Ca4Ga2Zn (R-3m); DFT (r2SCAN); wavelength of the dip in R(λ) 610 nm; minimum reflectance of the dip 44 %
Br6ErNa3 (C2); hybrid DFT (HSE06) (remark: 4f levels left out); theoretical energy gap 5.76 eV
Br8Cu3Ni (C2/m); r2SCAN+U+rVV10; formation energy -0.47 eV per atom
RaSr2O3 (P-3m1); DFT (r2SCAN); electron mass m* in the basal (ab) plane 0.50 m_0; effective electron mass in the c direction 0.70 m_0